SiO$_{2}$ on (001) silicon, O atom (bonded to 2 Si at 1.63 Å with an angle of 130°; 3.1 Å from the defect's centre; 2.9 Å into the amorphous SiO2 from the interface) at a Si dangling bond (backed by three Si, a model of the Pb1 centre) with added NH2 (charge 0; 0.6 Å into the amorphous SiO2 from the interface) in a stack by HSE06 ΔSCF (remark: atoms' shifts narrowly missed their lab check; one small model of the interface) -> ΔE$_{B}$(O 1s) referenced to the average line position inside the a-SiO$_{2}$ layer without the defect -0.10 eV
gaseous Si(O)HMe, name: hydrido(methyl)oxosilicon by ωB97M-V without VV10//ωB97X-D3(BJ) -> dipole moment 4.53 D
gaseous SiS⁺, doublet, cation of: silicon monosulfide by ωB97X-D3(BJ) -> Si–S distance 2.056 Å
4H-SiC(0001), with one OH on each top Si atom, band of the antisymmetric C-H stretch of CH3 bonded to Si (6 modes per cell) at the reacting site after the step O-H* + SiMe3(NMe2) → O-SiMe3* + HNMe2, 1.0 nm² cell by PBEsol (remark: not checked against measurements; an idealized termination; the product may have lower forms) -> I$_{IR}$ per cell (E ⊥ surface) 4.4 km/mol